Simulation summary

La3Zn2Al (No. 123) / DFT (r2SCAN) (remark: metallic, and in good metals electrons carry most of the heat) / bulk over shear modulus: 1.88 / longitudinal sound speed: 3.73 km/s / transverse sound speed: 2.08 km/s / mean sound speed: 2.32 km/s / Debye temperature: 230 K / minimum lattice thermal conductivity: 0.49 W/(m K)